DFT results

Compound; Symmetry; Functional; Result
tetragonal Sc4NiRu; P4/mmm; r²SCAN; "mean Bader charge on scandium atoms 1.21 e; mean Bader charge on nickel atoms -2.37 e; mean Bader charge on ruthenium atoms -2.47 e"
Ca3Ni2Cu2As4; P-3m1; r²SCAN; "mean Bader charge on calcium atoms 1.42 e; mean Bader charge on nickel atoms 0.06 e; mean Bader charge on copper atoms -0.18 e; mean Bader charge on arsenic atoms -1.01 e"
hexagonal Sc10Ga3Bi3; P-62m; r²SCAN; "mean Bader charge on scandium atoms 1.26 e; mean Bader charge on gallium atoms -2.26 e; mean Bader charge on bismuth atoms -1.94 e"
triclinic Sr2MnN3; P-1; r²SCAN; "mean Bader charge on strontium atoms 1.50 e; mean Bader charge on manganese atoms 1.44 e; mean Bader charge on nitrogen atoms -1.48 e"
tetragonal Ca2Rh4GeSb3; P-4m2; r²SCAN; "mean Bader charge on calcium atoms 1.44 e; mean Bader charge on rhodium atoms -0.80 e; mean Bader charge on germanium atoms 0.07 e; mean Bader charge on antimony atoms 0.08 e"
monoclinic ordered Cs1.5Na0.5ThSe3; C2/m; r²SCAN+rVV10; "mean Bader charge on cesium atoms 0.78 e; mean Bader charge on sodium atoms 0.87 e; mean Bader charge on thorium atoms 2.26 e; mean Bader charge on selenium atoms -1.29 e"
monoclinic Ba2CoF6; C2/m; r²SCAN+U; "mean Bader charge on barium atoms 1.73 e; mean Bader charge on cobalt atoms 1.48 e; mean Bader charge on fluorine atoms -0.82 e"
LaTiTa3O11; C2; r²SCAN; "mean Bader charge on lanthanum atoms 2.25 e; mean Bader charge on titanium atoms 2.38 e; mean Bader charge on tantalum atoms 3.05 e; mean Bader charge on oxygen atoms -1.25 e"
tetragonal CaLaTe2; P4/mmm; r²SCAN+rVV10; "mean Bader charge on calcium atoms 1.44 e; mean Bader charge on lanthanum atoms 1.54 e; mean Bader charge on tellurium atoms -1.49 e"
orthorhombic Ni6B2P; Immm; r²SCAN; "mean Bader charge on nickel atoms 0.14 e; mean Bader charge on boron atoms -0.21 e; mean Bader charge on phosphorus atoms -0.40 e"
AgIBr5; P-1; r²SCAN+rVV10; "mean Bader charge on silver atoms 0.64 e; mean Bader charge on iodine atoms 0.81 e; mean Bader charge on bromine atoms -0.29 e"
rhombohedral Ba2NiZn2; R-3m; r²SCAN; "mean Bader charge on nickel atoms -0.66 e; mean Bader charge on zinc atoms -0.30 e"